{"compound": "F-43m BAs(111)B on P63/mmc WSe2(0001)", "method": "r2SCAN+rVV10 with HSE06 band edges", "valence band offset (BAs relative to WSe2) [eV]": 0.213, "conduction band offset (BAs relative to WSe2) [eV]": 0.552}
{"compound": "SiC(100) (F-43m)/cubic InP(100) heterojunction, lattice match 2", "method": "r2SCAN+rVV10 with HSE06 band edges", "valence band offset (SiC relative to InP) [eV]": 0.198, "conduction band offset (SiC relative to InP) [eV]": 1.04}
{"compound": "Ca2(O2)F2", "space_group": "C2/m", "method": "r2SCAN+rVV10", "calculated density [g/cm3]": 3.22, "energy above the lowest-energy combination of other phases [meV atom⁻¹]": 7, "energy of cohesion [eV per atom]": 5.23}
{"compound": "cubic NbO(100)/orthorhombic Zn2SnO4(001) [spinel (100)]", "method": "r2SCAN+rVV10", "remark": "this method failed a lab check: work of separation", "interfacial work of separation [J m-2]": 3.34}
{"compound": "hexagonal Zn(0001)/cubic SrMg(100)", "method": "r2SCAN+rVV10", "interfacial work of separation [J m-2]": 1.37, "shortest interatomic distance across the interface [Å]": 2.63, "Φ(Zn) − Φ(SrMg) [eV]": 0.846}
{"compound": "vertical SnSe2/SnSb2Te4 heterostructure of monolayers", "method": "r2SCAN+rVV10 with HSE06 band edges", "remark": "unreliable, as it has next to no gap", "conduction band offset (SnSe2 relative to SnSb2Te4) [eV]": -0.454}
{"compound": "K0.5Ag0.5TaO3/AgTaO3, coherently strained to (001)-oriented AgTaO3", "method": "a dielectric-dependent hybrid + spin-orbit coupling", "remark": "this method failed a lab check: barrier for electrons", "conduction band offset (AgTaO3 relative to K0.5Ag0.5TaO3) [eV]": 0.107}
{"compound": "LaCuSb2", "space_group": "P4/nmm", "method": "r2SCAN+rVV10", "ΔHf [eV per atom]": -0.84}
{"compound": "rock-salt ThN", "space_group": "Fm-3m", "measured": "formation enthalpy = -391.2 kJ/mol (298 K)", "method": "DFT (r2SCAN)", "ΔHf [eV per atom]": -1.73}
{"compound": "Cu(111)–corundum-type Ga2O3(0001) interface", "measured": "Cu on Ga2O3 (β): Schottky barrier for electrons = 1.13 eV (n-type, doping 5-8E18 per cm3, e-beam evaporated contact, ideality factor 1.53, I-V)", "method": "r2SCAN+rVV10 with HSE06 band edges", "Schottky barrier Φn [eV]": 1.94}
{"compound": "orthorhombic Zn2SnO4(001) [spinel (100)]/cubic AgCl(100) heterojunction", "method": "r2SCAN+rVV10 with HSE06 band edges", "valence band offset (Zn2SnO4 relative to AgCl) [eV]": -1.05, "conduction band offset (Zn2SnO4 relative to AgCl) [eV]": -0.589}
{"compound": "tetragonal BaS3(001) contacted by tetragonal IrO2(110)", "method": "r2SCAN+rVV10 with HSE06 band edges", "remark": "this method failed a lab check: a barrier's change between two metals on one substrate", "Schottky barrier Φn [eV]": 1.33, "Schottky barrier Φp [eV]": 1.13}